* Mo(100) surface carrying 2.5 adsorbed nitrogen atoms per nm², with no termination before adsorption, 0.79 nm² supercell: r2SCAN+rVV10 (remark: from a provisional projection; r2SCAN+rVV10's magnetism here may be an artefact) mean ICOHP of the intact back bonds to Mo before the modification (surface Mo bonded to 1 N of the added atoms) -2.15 eV, mean ICOHP of the intact back bonds to Mo after the modification (surface Mo bonded to 1 N of the added atoms) -1.84 eV